Computed values

With r²SCAN+rVV10, we obtain for trigonal molybdenum sulfide selenide (MoSeS) (No. 164) a gap slope with pressure of -121 meV/GPa, a calculated gap slope with log volume of 4.20 eV, a calculated least direct gap slope with log volume of -0.41 eV and a hydrostatic bulk modulus of 34.6 GPa.
Calculations on rhombohedral PaHSe2 (No. 160) with r²SCAN+rVV10 yield a gap slope with pressure of -59.5 meV/GPa, a calculated gap slope with log volume of 1.85 eV, a calculated least direct gap slope with log volume of 1.57 eV and a hydrostatic bulk modulus of 31.1 GPa.
Calculations on hexagonal Cs3Y2I9 (No. 194) with r²SCAN+rVV10 yield a gap slope with pressure of -207 meV/GPa, a calculated gap slope with log volume of 2.56 eV, a calculated least direct gap slope with log volume of 2.56 eV and a hydrostatic bulk modulus of 12.4 GPa.
With r²SCAN+rVV10, we obtain for tetragonal C16H40CuN14 (No. 87) a gap slope with pressure of 9.9 meV/GPa, a calculated gap slope with log volume of -0.12 eV, a calculated least direct gap slope with log volume of -0.03 eV and a hydrostatic bulk modulus of 11.8 GPa.